According to r²SCAN, the C interstitial at the 48.9° asymmetric Σ51 (1 -4 0)/(-10 -2 7) grain boundary in bcc Mo (site ranked 90 of 123 from the most stable by a learned potential, 0.81 solute atoms per nm²) (remark: not checked against measurements) has an impurity segregation energy from the most stable site in the molybdenum bulk (negative if the impurity is bound) of -0.38 eV.